Simulation summary

| Crystal | Symmetry | System | Method | Remark | Result |
|---|---|---|---|---|---|
| CuSnSb | P3m1 | - | r2SCAN meta-GGA | - | near-Fermi-level density of states (DOS, window half-width ≈ 0.4 eV) 0.397 states/eV per atom |
| Li3Ag4Au4 | Cm | - | DFT (PBEsol) | - | near-Fermi-level density of states (DOS, window half-width ≈ 0.4 eV) 0.258 states/eV per atom; alloy formation enthalpy from the C2/m parent compounds Li₃Au₈ and Li₃Ag₈ -33.44 meV/atom |
| Hf₂CoSn | P2₁/m | - | AM05 | - | near-Fermi-level density of states (DOS, window half-width ≈ 0.4 eV) 0.805 states/eV per atom |
| MgLa₂CBi | P4/mmm | - | OFR2 | - | near-Fermi-level density of states (DOS, window half-width ≈ 0.4 eV) 0.458 states/eV per atom |
| BaScV₂O₈ | P-3m1 | neutral scandium-on-vanadium antisite, calculated in a cell of 36 atoms | DFT (PBEsol) | - | near-Fermi-level density of states (DOS, window half-width ≈ 0.4 eV) 0.597 states/eV per atom; spin polarization near EF -45.38 %; total magnetization of the cell 4.957 μB; maximum site-projected spin moment 1.025 μB |
| Ti₂N (dititanium nitride) | P-3m1 | neutral native titanium interstitial, calculated in a cell of 27 atoms | r2SCAN meta-GGA | - | near-Fermi-level density of states (DOS, window half-width ≈ 0.4 eV) 0.708 states/eV per atom |
| ZnOsF₆ | R-3 | bismuth-on-osmium substitution, 1 out of 4 | r2SCAN+D3(BJ)-ATM | - | near-Fermi-level density of states (DOS, window half-width ≈ 0.4 eV) 0.153 states/eV per atom; spin polarization near EF -99.97 %; total magnetization of the cell 7 μB; maximum site-projected spin moment 1.355 μB |
| IrPtSn₄ | P4/mmm | - | HISS | doubtful | near-Fermi-level density of states (DOS, window half-width ≈ 0.4 eV) 0.230 states/eV per atom |
| ScTiMn4 | F-43m | neutral Sc-on-Ti antisite, 24-atom cell | r2SCAN meta-GGA | doubtful | near-Fermi-level density of states (DOS, window half-width ≈ 0.4 eV) 0.969 states/eV per atom; spin polarization near EF 13.20 %; total magnetization of the cell 13.17 μB; maximum site-projected spin moment 1.350 μB |
| TaW₃Mo₂N₆ | Cm | neutral tantalum-on-tungsten antisite (site 3 of 3), calculated in a cell of 36 atoms | BEEF-vdW | - | near-Fermi-level density of states (DOS, window half-width ≈ 0.4 eV) 0.484 states/eV per atom |
| PdAl₃ | P2₁/m | cadmium-on-aluminum substitution (3-fold site), 2.08% Cd substitution | HSE06 hybrid DFT | - | near-Fermi-level density of states (DOS, window half-width ≈ 0.4 eV) 0.206 states/eV per atom |
| Y₂Ir₃Ga | R-3m | neutral vacant yttrium site, calculated in a cell of 24 atoms | r2SCAN meta-GGA | doubtful: the average over energy may be far from the value at the Fermi level itself, and can even change the other way | near-Fermi-level density of states (DOS, window half-width ≈ 0.4 eV) 0.626 states/eV per atom |
| BaSr₂Ga₂Al₃ | P6₃/mmc | thallium-on-gallium substitution, 1 out of 8 | DFT (PBEsol) | - | near-Fermi-level density of states (DOS, window half-width ≈ 0.4 eV) 0.456 states/eV per atom |
| Ga₈N₃P₃Sb₂ | Pm | neutral native nitrogen interstitial, calculated in a cell of 32 atoms | WC | - | near-Fermi-level density of states (DOS, window half-width ≈ 0.4 eV) 0.134 states/eV per atom |
| Ba₂Au₃Ga₄Ge | C222 | silicon-on-gallium substitution (site 2 of 3), 1 out of 12 | DFT (PBEsol) | - | near-Fermi-level density of states (DOS, window half-width ≈ 0.4 eV) 0.471 states/eV per atom |
| GeSbTe₃ | - | arsenic-on-germanium substitution in a sheet, 25% As substitution | r2SCAN+SOC | doubtful | near-Fermi-level density of states (DOS, window half-width ≈ 0.4 eV) 0.433 states/eV per atom |
| TaV₂Fe₃ | P4/mmm | neutral vacant tantalum site, calculated in a cell of 24 atoms | DFT-LDA | doubtful | near-Fermi-level density of states (DOS, window half-width ≈ 0.4 eV) 1.336 states/eV per atom |
| CaRh₃GaGe | P-6m2 | - | r2SCAN meta-GGA | - | near-Fermi-level density of states (DOS, window half-width ≈ 0.4 eV) 0.453 states/eV per atom |
| Ba₄As | R-3m | - | TM | - | near-Fermi-level density of states (DOS, window half-width ≈ 0.4 eV) 1.310 states/eV per atom |
| Sr₂Au₃Ga₄Bi | P-4m2 | neutral vacant gallium site (site 1 of 3), calculated in a cell of 30 atoms | HSE06 hybrid DFT | - | near-Fermi-level density of states (DOS, window half-width ≈ 0.4 eV) 0.377 states/eV per atom |
| TiRu2NiAl2 | P4mm | Sn substituting for Al (next to 5 Al, 4 Ni, 4 Ru and 1 Ti), 1 in 8 | r2SCAN meta-GGA | - | near-Fermi-level density of states (DOS, window half-width ≈ 0.4 eV) 0.371 states/eV per atom |
| Pt₄Ni₃ | R3 | neutral platinum-on-nickel antisite, calculated in a cell of 28 atoms | DFT (PBEsol) | - | near-Fermi-level density of states (DOS, window half-width ≈ 0.4 eV) 1.480 states/eV per atom; spin polarization near EF -33.03 %; total magnetization of the cell 12.27 μB; maximum site-projected spin moment 0.744 μB |
| YFePd₆ | P4/mmm | - | HSE06 hybrid DFT | - | near-Fermi-level density of states (DOS, window half-width ≈ 0.4 eV) 0.432 states/eV per atom; spin polarization near EF -25.79 %; maximum site-projected spin moment 3.910 μB |
| Ca₂RhPt₃ | R-3m | - | rev-vdW-DF2 | - | near-Fermi-level density of states (DOS, window half-width ≈ 0.4 eV) 0.537 states/eV per atom |
| LaScCu₂Ni₂ | P-3m1 | - | WC | - | near-Fermi-level density of states (DOS, window half-width ≈ 0.4 eV) 0.671 states/eV per atom |
| TaW₃S₅Se₃ | P3m1 | - | DFT-LDA | - | near-Fermi-level density of states (DOS, window half-width ≈ 0.4 eV) 0.190 states/eV per atom |
| LaPdZnGe₂ | I-4m2 | neutral vacant germanium site, calculated in a cell of 25 atoms | DFT (PBEsol) | - | near-Fermi-level density of states (DOS, window half-width ≈ 0.4 eV) 0.393 states/eV per atom |
| TiPt₃Se₈ | P-3m1 | neutral titanium-on-platinum antisite (site 1 of 2), calculated in a cell of 36 atoms | r2SCAN+D3(BJ) | doubtful: the average over energy may be far from the value at the Fermi level itself, and can even change the other way | near-Fermi-level density of states (DOS, window half-width ≈ 0.4 eV) 0.296 states/eV per atom |
| HfOsP | P31m | - | HSE06 hybrid DFT | - | near-Fermi-level density of states (DOS, window half-width ≈ 0.4 eV) 0.338 states/eV per atom |
| YPd₂Au₈ | C2/m | - | r2SCAN meta-GGA | - | near-Fermi-level density of states (DOS, window half-width ≈ 0.4 eV) 0.368 states/eV per atom |
| A15 Mo₃Al | - | palladium-on-aluminum substitution, 1 out of 8 | DFT (PBEsol) | - | near-Fermi-level density of states (DOS, window half-width ≈ 0.4 eV) 0.514 states/eV per atom |
| Mg₂RhSi | P6₃/mmc | neutral vacant magnesium site, calculated in a cell of 32 atoms | DFT (PBEsol) | doubtful | near-Fermi-level density of states (DOS, window half-width ≈ 0.4 eV) 0.346 states/eV per atom |